First-principles data

diamond cubic Si in Fd-3m, Al on Si's site next to a vacancy of Si, charge -1, spin 1, about D3d symmetry, nucleus: Si with 3 Si at 2.35 to 2.41 Å and 1 Al at 2.76 Å, with the most spin, mean of 6 alike
functional: hybrid DFT (HSE06)
remark: the ground state is unsure; the isotropic part lacks core polarization
²⁹Si A-tensor principal component of least magnitude: -77.0 MHz
²⁹Si A-tensor principal component of second-largest magnitude: -77.4 MHz
²⁹Si HF tensor principal value A_ii (largest in magnitude): -109 MHz

4H-SiC in No. 186, vacancy–vacancy defect pair (V_C–V_Si), 4H polytype, charge -3, spin 1/2, on the hexagonal site of C and the quasi-cubic site of Si, about Cs symmetry, nucleus: Si with 3 C at 1.87 to 1.90 Å, with the most spin
functional: hybrid DFT (HSE06)
remark: the isotropic part lacks core polarization
²⁹Si A-tensor principal component of least magnitude: -373 MHz
²⁹Si A-tensor principal component of second-largest magnitude: -374 MHz
²⁹Si HF tensor principal value A_ii (largest in magnitude): -522 MHz

β-Si₃N₄ in No. 176, Mn-on-Si substitution (Mn_Si), charge -2, spin 5/2, about Cs symmetry, nucleus: Si with 4 N at 1.64 to 1.75 Å, 3.1 Å from the atom with the most spin
functional: hybrid DFT (HSE06)
remark: the isotropic part lacks core polarization
²⁹Si A-tensor principal component of least magnitude: -2.07 MHz
²⁹Si A-tensor principal component of second-largest magnitude: -2.20 MHz
²⁹Si HF tensor principal value A_ii (largest in magnitude): -3.48 MHz

α-quartz SiO2 in P3221, C on Si's site next to interstitial O, charge +1, spin 1/2, about C1 symmetry, nucleus: Si with 4 O at 1.61 to 1.62 Å, 2.97 Å from the atom with the most spin
functional: hybrid DFT (HSE06)
remark: the isotropic part lacks core polarization
²⁹Si A-tensor principal component of least magnitude: -0.64 MHz
²⁹Si A-tensor principal component of second-largest magnitude: 0.81 MHz
²⁹Si HF tensor principal value A_ii (largest in magnitude): 0.83 MHz